First-principles data

With DFT-r2SCAN, we obtain for the recoil ejection of HfF5 from the surface of rearranged form of amorphous HfO2 with F, then modified (added HF: 6.7 per nm²) (HfF<sub>5</sub> kicked as a unit along the outward surface normal, shared ligands included, bound by 2 Hf-F and 3 F-Hf bonds, Hf 1.62 Å below the topmost atom, 1.19 nm² supercell, T = 0 K) (remark: a learned potential made the glass) a mean Bader charge of the Hf bonded to it (before the kick) of 2.69 e.
Calculations on the band of the bend of CH bonded to two C and two Ta (mixed with the skeletal bend at CH bonded to two C and two Ta; the 8th highest in wavenumber of 9 such; one mode per cell) at the reacting site after the step RuCp2 → Ru(C5H5)* + C5H5* on Ta(110) with no preadsorbed species (computational cell 1.2 nm² in area) with DFT-PBEsol (remark: not checked against measurements; the product may have lower forms) yield an infrared intensity (per cell, field normal to the surface) of 1.6 km/mol.
Calculations on an N atom (in C4H13N2Si; bonded to 2 C and Si) of the adsorbed product of the step SiH(NMe2)3 → SiH(NMe2)2* + NMe2* on bare Ge(100) in the p(2×2) buckled-dimer reconstruction (surface coverage 0.78 nm⁻²) with HSE06 ΔSCF on r²SCAN+rVV10 geometries (remark: not checked against measurements; the product may have lower forms) yield a core-level N 1s binding-energy shift (relative to N bonded to 2 C and Si in gaseous SiH(NMe2)3) of 0.17 eV.
Calculations on the reactant complex of the gas-phase insertion HfI4 + SiHCl → Hf(SiHClI)I3 (singlet) with ωB97X-D3(BJ) yield a Hf-I distance (bond that the reaction breaks) of 2.76 Å, a Hf-I Mayer bond order (bond that the reaction breaks) of 0.79, a Hf-Si distance (bond that the reaction forms) of 3.32 Å, a Hf-Si Mayer bond order (bond that the reaction forms) of 0.20, a Si-I distance (bond that the reaction forms) of 2.69 Å and a Si-I Mayer bond order (bond that the reaction forms) of 0.68.
Calculations on an extra Ga atom in amorphous SiO2 of low density (charge +1, Fermi level at mid-gap, mean over cells' lowest sites) with DFT-r2SCAN (remark: not checked against measurements; the glass is a bond-switching model) yield a solution energy (against bulk Ga) of 1.12 eV and a solution energy (against a free Ga atom) of -1.71 eV.
Calculations on SiCH3 adsorbed on Al/Cu-terminated θ-CuAl2(101) with rev-vdW-DF2 (remark: this method missed its lab check) yield a formation energy (against CH4(g), SiH4(g) and H2(g)) of 0.16 eV.
With TASK on r²SCAN geometries, we obtain for cubic BN (F-43m) with a 3.12% Ge fraction on the N sublattice (2.7×10²¹ cm⁻³) (neutral impurities periodically arranged on sites of 3m symmetry, undoped crystal's r2SCAN cell dimensions, no spin-orbit interaction) (remark: not checked against measurements; another form is close in energy, and other methods may prefer it) a theoretical mean energy of the second-lowest majority-spin impurity band in the gap (above the valence band edge) of 2.06 eV, a theoretical bottom of the second-lowest majority-spin impurity band in the gap (above the valence band edge) of 1.89 eV, a theoretical top of the second-lowest majority-spin impurity band in the gap (above the valence band edge) of 2.29 eV, a filling of the second-lowest majority-spin impurity band in the gap of 100 %, a share on Ge of the second-lowest majority-spin impurity band in the gap of 33 % and a share on Ge's neighbors of the second-lowest majority-spin impurity band in the gap of 26 %.
Calculations on the Si-Hf pair (Si<sub>Al</sub>–Hf<sub>Al</sub>) in alpha-Al<sub>2</sub>O<sub>3</sub> (charge +1, spin 1/2, about C3 symmetry, nucleus: O with 1 Si at 1.68 Å and 3 Al at 1.91 to 2.10 Å, 1.68 Å from the atom with the most spin, mean of 3 alike) with DD-PBE0 on HSE06 geometries (remark: this charge is never the stable one) yield an isotropic ¹⁷O hyperfine coupling a of -28.1 MHz, an axial ¹⁷O hyperfine coupling b (A∥ = a + 2b) of -4.50 MHz, a quadrupole coupling eQVzz/h of ¹⁷O of -3.48 MHz and a net spin on the atom (in its Voronoi cell) of 0.025 electrons.
With r²SCAN-D4/SMD//B3LYP-D4, we obtain for the aqueous oxidation of the Si-C bond of Si(OH)F2-CH2SiH3 (a cluster model of SiC or SiCO) by H2O2 with F⁻ (3 further explicit waters, etchant at 1 mol/L, its parts already together, multistep oxidation) (remark: this method missed its lab check) a Gibbs energy barrier at 25 °C (largest rise from the reactants or any minimum reached first) of 82.0 kJ/mol and a log10 of the Eyring rate per bond in s⁻¹ (25 °C, 1 mol/L of preassociated etchant) of -1.6.
Calculations on an O atom (bonded to 4 Ga; 2.47 Å from the defect) at an O vacancy with one H 2.9 Å away (charge -1; as H on metal; the missing O was bonded to 3 Ga; the metals nearest to the vacant site are Ga at 1.3 Å, Ga at 1.6 Å, Ga at 2.6 Å, Ga at 3.5 Å and Ga at 3.5 Å) in non-crystalline Ga<sub>2</sub>O<sub>3</sub> with LAK on r²SCAN geometries (remark: such values missed their lab check; a learned potential made the glass; metals trap two of the electrons) yield a quadrupole coupling C_Q of ¹⁷O of -1.70 MHz.
Calculations on a Ge dangling bond back-bonded to three Ge atoms near the GeO<sub>2</sub>/Ge(001) interface (1.5 Å into the Ge from interface 2, total charge -1, reaction: Ge-H → H in one of that atom's back bonds) with DFT-r2SCAN (remark: one path at one site in one model; not checked against measurements) yield an energy of the transition state relative to the neutral passivated site alone and an electron at the conduction edge of Ge of 1.42 eV and an energy of the final state relative to the neutral passivated site alone and an electron at the conduction edge of Ge of 1.05 eV.
Calculations on an isolated Zr adatom on the bare InP(110) surface with HSE06+D3(BJ)//r²SCAN+rVV10 (remark: the same calculation in r2SCAN+rVV10 missed its lab check on metal adatoms; the adatom is metastable, as it's lower once it enters or rearranges the surface; it lies within the top layers, so is no ordinary adatom) yield an adsorption energy from the free atom (negative if bound) of -4.784 eV.
Calculations on Si substituting for Hf at the 180° domain wall on (010) in ferroelectric orthorhombic (Pca2_1) Hf<sub>0.5</sub>Zr<sub>0.5</sub>O<sub>2</sub> (with the tetragonal pattern reversed and the polar layers in register, which is locally Pbca, cations ordered in planes that alternate along c, at +1% biaxial strain across the polar axis, charge 0, defect at (0, 0, 0) of the non-polar parent's cell, one defect per 53 Å² of wall) with r²SCAN on r²SCAN+rVV10 geometries (remark: not checked against measurements) yield a binding energy to the wall (positive if they attract) of -0.035 eV and a size of its energy difference between the two domains of 0.001 eV.
With DFT-HSE06, we obtain for C on O's site next to Mg on Zr's site in monoclinic ZrO2 in P21/c (charge 0, spin 1, on the O site with 3 Zr at a mean 2.09 Å, about C1 symmetry, nucleus: Zr with 6 O at 2.04 to 2.32 Å and 1 C at 2.52 Å, 2.52 Å from the atom with the most spin) a net spin on the atom (in its Voronoi cell) of 0.095 electrons, a net s spin on the atom (in its PAW sphere) of 0.015 electrons, a net p spin on the atom (in its PAW sphere) of 0.005 electrons, a net d spin on the atom (in its PAW sphere) of 0.052 electrons and a net f spin on the atom (in its PAW sphere) of 0.001 electrons.
Calculations on Si-site S in zinc-blende Si<sub>0.5</sub>Ge<sub>0.5</sub> in F-43m (an ordered alloy, charge +1, spin 1/2, about Td symmetry, nucleus: Ge with 4 Si at 2.40 to 2.41 Å, 3.83 Å from the atom with the most spin, mean of 12 alike) with r²SCAN on HSE06 geometries (remark: the isotropic part lacks core polarization) yield an isotropic ⁷³Ge hyperfine coupling a of -7.39 MHz and an axial ⁷³Ge hyperfine coupling b (A∥ = a + 2b) of -0.34 MHz.
Calculations on the reaction Cu(PF3)* + 2 Cl* → Cu vacancy + CuCl2(PF3)(g) at a top Cu atom (originally bonded to 4 Cl) on (001) CuCl<sub>2</sub> (periodic surface cell, 1.67 nm² in area) with RPBE//r²SCAN+rVV10 (remark: not checked against measurements; a lower magnetic state may exist; a state may be metastable; its electronic state is in doubt) yield a desorption energy of the etch product of 0.15 eV.
With r²SCAN molecular dynamics, we obtain for the recoil ejection of Cu from the surface of surface obtained by adding 9.1 F atoms per nm² to bare Cu(111) (kick along the outward normal to Cu, 9 Cu-Cu and 2 Cu-F bonds to the surface, 1.33 Å below the highest atom, 0.66 nm² cell at 0 K) (remark: not checked against measurements) an outward kinetic energy left to the Cu once it has escaped (estimated after a recoil of 6.768 eV) of 1.28 eV.
With DFT-PBEsol, we obtain for the band of the antisymmetric W-O stretch of O bonded to Mo and two W (one mode per cell) at the reacting site before the step MoO2Cl* → MoO2* + Cl* (earlier: MoO2Cl2 dissociates at its bond to Cl) on bare W(110) (1.1 nm² cell) (remark: not checked against measurements; other bonds also changed, which the equation doesn't show) an infrared intensity (per cell, field normal to the surface) of 0.6 km/mol.
Calculations on polar orthorhombic (Pca21) ZrO<sub>2</sub> with Sc on 6.25% of the cation sites and Mo on 3.12% of the cation sites (unstressed, one Zr<sub>29</sub>Sc<sub>2</sub>MoO<sub>64</sub> SQS, uniform polarization inversion, SA-type oxygen displacement across the cation planes, Pbcm structure on the path) with HSE06 on r²SCAN+rVV10 geometries (remark: not checked against measurements) yield a switching barrier of 161.0 meV per formula unit.
With RPBE//rev-vdW-DF2, we obtain for Zn(C<sub>2</sub>H<sub>5</sub>)<sub>2</sub> on C<sub>2</sub>H<sub>5</sub>-precovered Ir(111) (4.8 C<sub>2</sub>H<sub>5</sub>/nm²) (slab area 1.03 × 10⁻¹⁴ cm² per cell) (remark: the same calculation in rev-vdW-DF2 missed its lab check on clean surfaces; it may split as it lands) an adsorption energy (negative if bound) of 1.25 eV.
Calculations on Br trapped at a vacancy of Al in Ru2Al3 in I4/mmm (the lowest of the inequivalent Al sites, Br next to 5 Ru and 5 Al, including the vacancy's formation, Br taken from HBr with release of H2, removed Al referred to the pure element) with RPBE on rescaled r²SCAN geometries (remark: not checked against measurements) yield a solution energy (without zero-point energy) of 3.99 eV and a solution energy (with zero-point energy from r2SCAN) of 4.00 eV.
With optB88-vdW//rev-vdW-DF2, we obtain for Al(CH<sub>3</sub>CH(CH<sub>2</sub>)CH<sub>3</sub>)* → Al* + CH<sub>3</sub>CH(CH<sub>2</sub>)CH<sub>3</sub>* on Al/Ru-terminated RuAl(110) (remark: the same calculation in rev-vdW-DF2 missed its lab check) an activation barrier from the adsorbed reactant of 0.93 eV.
With DFT-r2SCAN, we obtain for an O atom (bonded to 1 In, 1 Ga and 1 Zn; 2.65 Å from the defect) at an O vacancy with one H 2.3 Å away (charge -1; as H on metal; the missing O was bonded to 2 In and 1 Zn; the metals nearest to the vacant site are In at 1.6 Å, In at 1.8 Å, Zn at 2.3 Å, Zn at 2.8 Å and Zn at 3.3 Å) in amorphous 2:1:2 indium-gallium-zinc oxide (remark: not checked against measurements; a learned potential made the glass; metals trap two of the electrons, and in HSE06 such forms are almost never as stable as charge +1; without the cell's charged background, about 0.2 eV higher per unit of positive charge; with the core hole its sign may differ) an initial-state O 1s binding-energy shift (relative to its element's mean in the defect-free film) of -0.66 eV and an initial-state O 1s binding-energy shift (relative to the same atom without the defect) of -0.23 eV.
Calculations on a Ga atom (bonded to 4 O; 3.22 Å from the defect) at an O vacancy holding one H (charge +1; as H on metal; the missing O was bonded to 1 In, 1 Ga and 2 Zn; nearest metals Ga at 1.8 Å, Zn at 2.2 Å, In at 2.5 Å, Zn at 2.9 Å and Ga at 3.2 Å) in amorphous 1:1:2 indium-gallium-zinc oxide with LAK on r²SCAN geometries (remark: such values missed their lab check; a learned potential made the glass) yield a quadrupole coupling C_Q of ⁷¹Ga of 18.7 MHz.